[r2SCAN] tetragonal IrTa (P4/mmm, #123), (110) slab, film 6.0 angstroms in thickness: specific surface energy = 3.16 J m⁻²
[PBEsol] ZrPtZnIn (F-43m), (110) surface, 6.9 Å film: specific surface energy = 1.24 J m⁻²
[PET-OMAD-S (machine-learned potential)] anti-CdCl2-type diyttrium carbide, (10-11) slab, film 9.1 angstroms in thickness: specific surface energy = 0.94 J m⁻²
[r²SCAN+SOC] cubic AgGaMgPt (F-43m, #216), (110) slab, film 8.9 angstroms in thickness (remark: doubtful: it includes the strain energy of another functional's geometry): specific surface energy = 0.89 J m⁻²
[PET-OMat-S (machine-learned potential)] NbCuAl (I4mm), (110) surface, 16.2 Å film: specific surface energy = 1.84 J m⁻²
[PBEsol] rhombohedral MgS2Sc (R-3m, #166), (11-20) slab, film 10.8 angstroms in thickness: specific surface energy = 1.10 J m⁻²
[MACE-MPA-0 (machine-learned potential)] orthorhombic ordered W0.5Mo0.5 (Cmme, #67), (010) slab, film 6.7 angstroms in thickness: specific surface energy = 3.05 J m⁻²
[HISS] orthorhombic Fe2GaMn (Immm, #71), (010) slab, film 6.0 angstroms in thickness (remark: doubtful: it includes the strain energy of another functional's geometry): specific surface energy = 1.20 J m⁻²
[r2SCAN] tetragonal B2IrLa2N2Rh (P-4m2, #115), (001) slab, film 15.0 angstroms in thickness: specific surface energy = 1.03 J m⁻²
[MACE-MPA-0 (machine-learned potential)] orthorhombic Al3Cu2Hf2NiSc (Amm2, #38), (010) slab, film 16.7 angstroms in thickness: specific surface energy = 2.00 J m⁻²
[r²SCAN+rVV10] trigonal C2CrMo3N2 (P3m1, #156), (11-20) slab, film 7.0 angstroms in thickness (remark: doubtful: it includes the strain energy of another functional's geometry): specific surface energy = 3.30 J m⁻²
[PBEsol] tetragonal Al2Ti (I41/amd, #141), (001) slab, film 18.1 angstroms in thickness: specific surface energy = 1.76 J m⁻²
[LDA] monoclinic CaO6Sr5 (C2/m, #12), (010) slab, film 16.1 angstroms in thickness (remark: doubtful: it includes the strain energy of another functional's geometry): specific surface energy = 1.32 J m⁻²
[rev-vdW-DF2] D019 Ti3Sn (P63/mmc), (10-10) surface, 5.1 Å film (remark: doubtful: it includes the strain energy of another functional's geometry): specific surface energy = 1.72 J m⁻²
[r²SCAN+rVV10] monoclinic CoV10 (C2/m, #12), (001) slab, film 11.1 angstroms in thickness: specific surface energy = 3.52 J m⁻²
[PBEsol] PtNi3 (R-3m), (10-10) surface, 4.5 Å film: specific surface energy = 2.32 J m⁻²
[HSE06] tetragonal Se2TeZn3 (I-4m2, #119), (100) slab, film 6.1 angstroms in thickness: specific surface energy = 0.34 J m⁻²
[PBEsol] orthorhombic InPoRb (Cmcm, #63), (001) slab, film 5.5 angstroms in thickness: specific surface energy = 0.27 J m⁻²
[SevenNet-0 (machine-learned potential)] hexagonal GeNiZr (P63mc, #186), (11-20) slab, film 6.1 angstroms in thickness: specific surface energy = 1.53 J m⁻²
[HSE06] BaIrRhCu (R3m), (11-20) surface, 4.3 Å film (remark: doubtful: it includes the strain energy of another functional's geometry): specific surface energy = 1.30 J m⁻²
[r2SCAN] monoclinic FeF2 (iron(II) fluoride) (C2/m, #12), (110) slab, film 9.2 angstroms in thickness (remark: not the ground state; doubtful: it includes the strain energy of another functional's geometry): specific surface energy = 0.36 J m⁻²
[r2SCAN] monoclinic SSc6Se5 (C2/m, #12), (010) slab, film 5.7 angstroms in thickness: specific surface energy = 0.89 J m⁻²
[PET-OMat-S (machine-learned potential)] orthorhombic MgS2TeZn2 (Imm2, #44), (100) slab, film 4.0 angstroms in thickness: specific surface energy = 0.23 J m⁻²
[PBEsol] orthorhombic Al4GaPSb4 (Imm2, #44), (100) slab, film 6.4 angstroms in thickness: specific surface energy = 0.66 J m⁻²